Calculations on the Cu_Ni defect in niobium nickel selenide (NbNi3Se4) (P-43m) (substitution level 1/12) with r2SCAN+rVV10 yield a substitution energy of -0.11 eV.

With r2SCAN+SOC, we obtain for Ba2CN2Br2 (010) (C2/m) (4.6 Å thick) an ionization potential of 5.12 eV.

With r2SCAN, we obtain for the neutral v_N defect (site 2 of 3) in indium aluminum nitride (In3Al2N5) (I-4m2) (50 atoms per supercell, pure elements as reference) a formation energy of 3.10 eV.

With PBEsol, we obtain for the Ba-Sr-Pd compound Ba2SrPd (Immm) a density of states within about 0.4 eV of the Fermi level of 0.750 states/eV per atom.

With PET-MAD-S 1.6 (machine-learned potential), we obtain for zirconium iridium arsenide (ZrIrAs) (P-62m) a shear modulus (Hill average) of 61.65 GPa, a Young's modulus (Hill average) of 164.9 GPa, an elastic constant C11 of 266.2 GPa, an elastic constant C12 of 135.6 GPa, an elastic constant C13 of 130.2 GPa and an elastic constant C33 of 210.9 GPa.

Calculations on an atomically thin sheet of NbMo2Se4Te2 (Cm) (2 ML) with rVV10 yield a cleavage energy of 0.47 J/m2.

Calculations on the C_N defect (next to 1 In and 5 Sc) in yttrium scandium indium nitride (Y2Sc3In2N7) (I4mm) (14.3% C-doped) with PBEsol yield a calculated gap between filled and empty levels of 0.000 eV.

Calculations on the (001) facet of scandium manganese germanide (ScMnGe) (I4/mmm) (6.7 Å thick) with HSE06 (remark: doubtful: the cells may be in different spin or electronic states, so their differences needn't come from the stated change) yield a work function of 2.71 eV.

With HSEsol, we obtain for the (11-20) facet of calcium mercury iodide (CaHgI2) (R-3m) (6.6 Å thick) a calculated band gap of 4.12 eV.

Calculations on NbSn2PtS8 (P2/m) with r2SCAN+D3(BJ)+SOC yield a volume of 21.7 Å³/atom.

With PBEsol, we obtain for the (100) facet of yttrium cobalt germanide (YCoGe2) (Cmcm) (8.2 Å thick) a calculated band gap of 0.00 eV.

With HSE06, we obtain for a neutral Br vacancy (site 3 of 3) in K2Li3Br5 (C2/m) (30-atom cell, from the pure elements) (remark: doubtful: it includes the strain energy of another functional's geometry) a formation energy of 4.42 eV.